CuPdP2O7 (C2/c), at 600 K by DFT (r2SCAN) → 50% thermal conductivity accumulation frequency at 100 nm grain size 62 cm-1, 90% thermal conductivity accumulation frequency at 100 nm grain size 246 cm-1
BaCdAs2O7 (P-1) by DFT (r2SCAN) → average self-force constant of Ba 93 N/m, average self-force constant of Cd 131 N/m, average self-force constant of As 770 N/m, average self-force constant of O 254 N/m
PrSbO4 (P2_1/c), at 600 K by DFT (r2SCAN) → cutoff frequency for 50% of the phonon heat transport 59 cm-1, cutoff frequency for 90% of the phonon heat transport 292 cm-1
Sn3Se2S2 (C2/m) by r2SCAN and r2SCAN+rVV10 → ion-clamped dielectric constant 8.33, vibrational part of the static dielectric constant 8.25, refractive index 2.89, n_max − n_min 0.231, sub-gap reflectivity R 0.236, clamped-ion polarisability 33.0 Å³ per formula unit
KP4N7 (Pnma), at 300 K by DFT (r2SCAN) → κ_L 10 W/(m·K), lattice thermal conductivity without isotope scattering 11 W/(m·K), polycrystalline lattice thermal conductivity (100 nm grain size) 6.7 W/(m·K), lattice thermal diffusivity (D_lat) 5.1 mm²/s, volumetric heat capacity at constant volume 2.01 MJ/(m³ K), mode-heat-capacity-weighted average anharmonic linewidth as a percentage of frequency 0.75
CoIn(BO3)2 (R-3) by r2SCAN+U (remark: without LO-TO splitting) → highest phonon wavenumber at q = 0 (without LO–TO splitting) 1266 cm-1
NbO2F (Cc) by DFT (r2SCAN) → index of refraction for b-polarized light 1.875, refractive index for light polarized along the c axis 2.084, RI for light linearly polarised in the direction θ = 54° (from z), φ = 0° (from x) 2.217
In3CrO6 (R-3), at 600 K by r2SCAN+U → 50% thermal conductivity accumulation frequency at 100 nm grain size 71 cm-1, 90% thermal conductivity accumulation frequency at 100 nm grain size 160 cm-1
YScO3 (Pnma) by DFT (r2SCAN) (remark: without LO-TO splitting) → highest phonon wavenumber at q = 0 (without LO–TO splitting) 667 cm-1
Cu2GeTe3 (Imm2) by r2SCAN+rVV10 (remark: without LO-TO splitting) → highest phonon wavenumber at q = 0 (without LO–TO splitting) 225 cm-1
swedenborgite (NaBe4SbO7), at 600 K by DFT (r2SCAN) → 50% thermal conductivity accumulation frequency at 100 nm grain size 182 cm-1, 90% thermal conductivity accumulation frequency at 100 nm grain size 557 cm-1
SrAl2Ge2 (P-3m1), electron carriers by HSE06 with spin–orbit coupling → 900 K Seebeck coefficient when doped to 1e+18 carriers per cubic centimeter -86 uV/K, 900 K Seebeck coefficient when doped to 1e+19 carriers per cubic centimeter -92 uV/K, 900 K Seebeck coefficient when doped to 1e+20 carriers per cubic centimeter -130 uV/K, 900 K Seebeck coefficient when doped to 1e+21 carriers per cubic centimeter -82 uV/K
LaMgSn2 (I-42m) by HSE06 with spin–orbit coupling → S_undoped(300 K) with DOS scattering 5 uV/K, S_undoped(600 K) with DOS scattering 13 uV/K, S_undoped(900 K) with DOS scattering 21 uV/K
Sc2Mo3Si4 (Pnma) by r2SCAN with spin–orbit coupling (remark: The undoped crystal's own electrons and holes change the coefficient by 10 μV/K or more up to 10²¹ per cm³ at 300 K, up to 10²¹ at 600 K and up to 10²¹ at 900 K, and the second set's often at heavier doping and lower temperature too. Those values, of which some even have their sign reversed, hang on the overlap, and on giving electrons and holes the same relaxation time. HSE06 gives these bands no gap) → intrinsic σ/τ along c at 300 K 8.4 ×10¹⁸ per Ω m s, intrinsic σ/τ along c at 600 K 11 ×10¹⁸ per Ω m s, intrinsic σ/τ along c at 900 K 14 ×10¹⁸ per Ω m s
Nd3CuSnS7 (P63) by DFT (r2SCAN) → ion-clamped dielectric constant 7.03, vibrational part of the static dielectric constant 7.98, refractive index 2.65, n_max − n_min 0.055, sub-gap reflectivity R 0.204, clamped-ion polarisability 43.7 Å³ per formula unit
Sn2B2O5 (P1) by DFT (r2SCAN) → NLO coefficient d_powder 2.32 pm/V, maximum SHG coefficient d for parallel pump and harmonic polarizations 3.75 pm/V, Miller's delta 0.065 pm/V